Computed values

DFT (r2SCAN) run on Ta2VC2 (tantalum vanadium carbide) in #12 finished: electron occupation of the 5d subshell per tantalum atom = 3.8, centroid of the occupied Ta 5d PDOS (E_F = 0) = -3.91 eV, electron occupation of the 3d subshell per vanadium atom = 3.9, centroid of the occupied V 3d PDOS (E_F = 0) = -2.40 eV, electron occupation of the 2p subshell per carbon atom = 3.3, centroid of the occupied C 2p PDOS (E_F = 0) = -4.85 eV
DFT (r2SCAN) run on Bi2IrO6 in P42/mnm finished: electron occupation of the 6s subshell per bismuth atom = 1.6, centroid of the occupied Bi 6s PDOS (E_F = 0) = -8.99 eV, electron occupation of the 6p subshell per bismuth atom = 1.2, centroid of the occupied Bi 6p PDOS (E_F = 0) = -4.94 eV, electron occupation of the 5d subshell per iridium atom = 6.3, centroid of the occupied Ir 5d PDOS (E_F = 0) = -4.47 eV